Computed values

Formula; Symmetry; Theory; Remark; ΔE_f [eV/atom]; lab value
rubidium barium thallium iodide RbBa2TlI6; R3, rhombohedral; vdW-DF2; -; -1.84; -
NiSn4 intermetallic; Fmmm, orthorhombic; DFT-PBEsol; -; -0.12; -
Pd2Tl3 intermetallic; P-3m1, trigonal; DFT-r2SCAN; -; -0.18; -
Mg2Cu2AsP; Imma, orthorhombic; rMS-RPBEl; -; -0.39; -
Sc2SiTe; R3m, rhombohedral; PET-MAD-S 1.6 (machine-learned potential); -; -1.01; -
indium sulphide; R-3c, rhombohedral; DFT-HSE06; doubtful: it includes the strain energy of another functional's geometry; -0.62; In2S3 (I41/amd): formation enthalpy -82.8 kcal/mol (Knudsen mass spectrometry)
V5Ru intermetallic; Cmmm, orthorhombic; DFT-HSE06; -; -0.30; -
CaAl2SiSn; P3m1, trigonal; N12; -; -0.14; -